Calculated properties

When the reaction O-ZnCl* + H2O → O-Zn(OH)* + HCl (co-reactant's ligand exchange; following O-H* + ZnCl2 → O-ZnCl* + HCl; the grafted Zn is bonded to one O and one OH of the surface) on α-cristobalite SiO₂(101) with a single-silanol density of 4.9 nm⁻² (periodic cell with a 1.63 nm² cross section) is calculated with transition-state theory on RPBE//r2SCAN+rVV10 (remark: r2SCAN+rVV10 missed its lab check on barriers), the log10 k for the surface reaction of the adsorbed reactant (k in s⁻¹, 400 °C) is 2.4. When the reaction O-H* + GaCl3 → O-GaCl2* + HCl (first ligand exchange) on hydroxylated m-HfO₂(-111) surface with 2.3 nm⁻² terminal and 2.3 nm⁻² bridging OH (periodic cell with a 1.31 nm² cross section) is calculated with transition-state theory on RPBE//r2SCAN+rVV10 (remark: r2SCAN+rVV10 missed its lab check on barriers; a higher saddle may lie on the way), the log10 k for the surface reaction of the adsorbed reactant (k in s⁻¹, 100 °C) is -3.2, the log10 k for the surface reaction of the adsorbed reactant (k in s⁻¹, 200 °C) is 0.1, the log10 k for the surface reaction of the adsorbed reactant (k in s⁻¹, 300 °C) is 2.2 and the log10 k for the surface reaction of the adsorbed reactant (k in s⁻¹, 400 °C) is 3.7. We ran transition-state theory on HSE06-D3(BJ)//r2SCAN+rVV10 with a CCSD(T) cluster correction on the etch step (*N)2(*NH)SiCl + HF(g) + HF(g) → (*N)2SiClF + *NH2 + HF(g) (HF breaking the Si-N back bond (to *NH), with a second HF as the proton's relay) on β-Si₃N₄(0001) with 6.0 × 10¹⁴ Cl/cm² and 6.0 × 10¹⁴ NH/cm² (periodic slab with a lateral area of 1.50 nm²) (remark: r2SCAN+rVV10 missed its lab check on barriers; a higher saddle may lie on the way; the path runs on past a lower adduct; the products lie above the transition state; this method's largest rise lies between other states) and found that its log₁₀ of the surface reaction rate constant k (s⁻¹) from the adsorbed state at 25 °C is -18.8, its log₁₀ of the surface reaction rate constant k (s⁻¹) from the adsorbed state at 250 °C is -5.7 and its log₁₀ of the surface reaction rate constant k (s⁻¹) from the adsorbed state at 600 °C is 1.2. When the etch step (*Ge)2(*GeH)Ge(SH) + HF(g) + HF(g) → (*Ge)2(*GeH)GeF + HF(g) + H2S(g) (HF replacing SH, with a second HF as the proton's relay) on SH,H-co-terminated Ge(100)-(2×1), one SH and one H per dimer, with same-side placement of every SH in the row (site atom Ge initially bonded to S (2.26 Å) and three Ge (2.45, 2.46, 2.50 Å), 1.28 nm² supercell) is calculated with transition-state theory on RPBE//r2SCAN+rVV10 (remark: r2SCAN+rVV10 missed its lab check on barriers), the log10 k (k in s⁻¹) at 25 °C, starting from the adsorbed state is 0.2. When the ligand transfer O* + COF2 → O-COF* + F*, which hands F to a top Y atom (originally bonded to 5 O) on bare bixbyite Y2O3(111) (1.94 nm² cell) is calculated with transition-state theory on r2SCAN+rVV10 (remark: not checked against measurements; a higher saddle may lie on the way; the saddle covers only a later part of the step), the log10 k (k in s⁻¹) at 150 °C, starting from the adsorbed state is 4.2, the log10 k (k in s⁻¹) at 250 °C, starting from the adsorbed state is 6.0 and the log10 k (k in s⁻¹) at 350 °C, starting from the adsorbed state is 7.3. We ran transition-state theory on r2SCAN+rVV10 on the ligand transfer F* + NbCl5 → Cl* + NbFCl4, which hands Cl to a top La atom (originally bonded to 9 F) on (0001) facet of LaF₃ (lateral cell area of 1.33 nm²) (remark: this method missed its lab check on barriers; a higher saddle may lie on the way; a lower path may exist; the products lie above the transition state) and found that its log10 k (k in s⁻¹) at 150 °C, starting from the adsorbed state is 1.1, its log10 k (k in s⁻¹) at 250 °C, starting from the adsorbed state is 3.1 and its log10 k (k in s⁻¹) at 350 °C, starting from the adsorbed state is 4.5. We ran transition-state theory on HSE06-D3(BJ)//r2SCAN+rVV10 on the reaction O-H* + BMe3 → O-BMe2* + CH4 (first ligand exchange) on hydroxylated α-Al2O3(0001), with 15.3 bridging OH per nm² (1.37 nm² cell) (remark: r2SCAN+rVV10 missed its lab check on barriers) and found that its log10 k for the surface reaction of the adsorbed reactant (k in s⁻¹, 300 °C) is -1.0 and its log10 k for the surface reaction of the adsorbed reactant (k in s⁻¹, 400 °C) is 0.7.